DFT (r2SCAN) predicts that Ba₈Bi₁₀O₂₇ in No. 148 has a formation energy of -1.84 eV per atom.
r2SCAN+U predicts that Ba₂NbVO₆ in No. 139 has a formation energy of -3.16 eV per atom.